Computed values

formula  case  functional  remark  net charge of the adsorbed species by Bader analysis [e]  work function shift upon adsorption [eV]  highest adsorbate normal-mode frequency (harmonic approximation) [cm^-1]
Ir(Me-amd)(CO)2 adsorbed on Ir(111) precovered with 5.6 NH per nm²  1.61 nm² cell, Me-amd: N,N'-dimethylacetamidinate  rev-vdW-DF2  the layer has a lower arrangement that the search missed; the search may have missed a lower arrangement of the layer  -0.46  0.04  3042
SiH<sub>2</sub>Cl<sub>2</sub> on Si-terminated NbSi<sub>2</sub>(10-12) with a preadsorbed CH<sub>3</sub>O density of 7.8 × 10¹⁴ cm⁻²  surface cell area 1.53 nm²  rev-vdW-DF2  the surface itself rearranges; an adsorbed state may be short-lived; it may split as it lands  0.00  -0.06  2214